## ordered TaTe1.5Se0.5, 2D sheet
HSEsol results
computed band gap: 0.0 eV

## Cr4ZrMo3N8 (space group Cm)
GGA-PBEsol results
shortest distance from Zr to its first shell of neighbours: 2.187 Å
longest distance from Zr to its first shell of neighbours: 2.281 Å

## orthorhombic Ge3C2 (space group Imm2, no. 44)
rev-vdW-DF2 results
formation energy: 0.7 eV/atom

## HfZr3V2N6 (space group P-3m1)
MACE-MPA-0 (machine-learned potential) results
shear modulus (Hill average): 108.4 GPa
Young's modulus (Hill average): 280.5 GPa
elastic constant C11: 382.3 GPa
elastic constant C12: 115.1 GPa
elastic constant C13: 150.7 GPa
elastic constant C33: 453.0 GPa